DFT results

FrKHfO3 in Cmcm by r2SCAN => density of states effective mass for electrons 0.39 m_0, effective density of states for electrons at T = 300 K 6.2e+18 per cm³, energy of the next conduction band above the lowest one 1.42 eV, hole effective mass m_p* 2.2 m_0, valence-band density-of-states effective mass 3.6 m_0, effective DOS N_v (T = 300 K) 1.7e+20 per cm³
MoFe2Pt8 in C2/m by r2SCAN => net magnetic moment μ 0.7 μB per atom
ZnSc2VO6 in P1 by r²SCAN+U => magnetic polarization J 0.11 T
Ta4NbMn in P4/mmm by r2SCAN => electronic density of states at the Fermi level N(E_F) 0.82 per eV per atom
CrNb3Se6 in P1 by r2SCAN => linear pressure coefficient of E_g -8.4 meV/GPa, calculated volume deformation potential of the band gap a_V 0.52 eV, calculated a_V (lowest direct gap) -0.71 eV, slope of ln(magnetic moment) vs. ln(volume) 1.17, modulus of hydrostatic compression 61.9 GPa
CoPtAl2 in Fm-3m by r2SCAN => elastic stiffness constant C11 260 GPa, elastic stiffness constant C12 145 GPa, elastic stiffness constant C44 122 GPa
ZnAl2 in P-3m1 by r2SCAN => NN Zn–Al separation 2.77 angstrom
Y2RuAuAl4 in Amm2 by r2SCAN => electronic density of states at the Fermi level N(E_F) 0.54 per eV per atom
SrScInBr6 in P-31c by r2SCAN => r2SCAN E_g w/o SOC 2.23 eV
Mg2OSe in Pmmn by r2SCAN => density of states effective mass for electrons 0.27 m_0, effective density of states for electrons at T = 300 K 3.4e+18 per cm³, energy of the next conduction band above the lowest one 0.06 eV, hole effective mass m_p* 0.65 m_0, valence-band density-of-states effective mass 2.7 m_0, effective DOS N_v (T = 300 K) 1.1e+20 per cm³
LiTlMgBr4 in P21/m by r²SCAN+rVV10 => mean atoms-in-molecules (AIM) basin volume for Li 3.9 Å³, mean atoms-in-molecules (AIM) basin volume for Tl 32.2 Å³, mean atoms-in-molecules (AIM) basin volume for Mg 6.5 Å³, mean atoms-in-molecules (AIM) basin volume for Br 40.7 Å³
Mg2Ni9O13 in C2/m by HSE06 => calculated energy gap for one spin direction 3.23 eV
Mn2MoGa in P4/mmm by r2SCAN => interband ε_2 at 0.5 eV 40, interband ε_2 at 0.75 eV 26, interband ε_2 at 1 eV 28, interband ε_2 at 1.25 eV 25, interband ε_2 at 1.5 eV 20, interband ε_2 at 2 eV 18
C14H12Ag2N8S2 in Aea2 by r²SCAN+rVV10 => V/N 11 Å^3/atom
LiTlMgF6 in P42nm by r²SCAN shifted to the HSE06 gap => threshold energy for direct absorption of 1 per micrometer 5.91 eV, calculated optical absorption onset relative to E_g 0.49 eV, threshold energy for direct absorption of 10 per micrometer 6.10 eV, direct-transition absorption coefficient α(589 nm) 0.00 per μm, ideal solar conversion efficiency of a 0.5 micron thick PV cell without phonon-assisted absorption 0.0 %
Sr2CaTe3 in P-3m1 by r²SCAN+rVV10 => electron band mass 0.36 m_0
CsNaZnTe2 in C2/c by r²SCAN+rVV10 => calculated lowest direct bandgap including spin-orbit interaction 2.25 eV
PdCu9Au2 in P4/mmm by r2SCAN => interband ε_2 at 3 eV 8.1, interband ε_2 at 5 eV 5.3
Tl2PbMnBr6 in R-3 by r²SCAN+U+rVV10 => number of 6s electrons per thallium atom in filled states 2.0, band center ε_6s − E_VBM of occupied Tl states -3.65 eV, number of 6p electrons per thallium atom in filled states 0.8, number of 6s electrons per lead atom in filled states 2.0, band center ε_6s − E_VBM of occupied Pb states -6.63 eV, number of 6p electrons per lead atom in filled states 1.4
CsCu2Br3 in Cmcm by r²SCAN+rVV10 => electron band mass 0.36 m_0
Ca8Zn2In in Imm2 by r2SCAN => slope of ln(magnetic moment) vs. ln(volume) 1.06, modulus of hydrostatic compression 24.4 GPa
KLi2MnBr6 in P-1 by r²SCAN+U+rVV10 => net magnetic moment μ 0.0 μB per atom
Na3Cr3NbS8 in R-3m by r2SCAN => magnetic moment at the Cr site 2.71 μB, magnetic moment at the Nb site -0.53 μB
Na2Mg(SO4)2·16H2O in P-1 by r²SCAN+rVV10 => bulk-to-shear modulus ratio 2.96, speed of longitudinal sound waves 5.00 km s⁻¹, transverse wave speed c_T 2.42 km s⁻¹, mean sound speed 2.72 km s⁻¹, characteristic Debye temperature Θ 390 K, minimum lattice contribution to the thermal conductivity 1.3 W m⁻¹ K⁻¹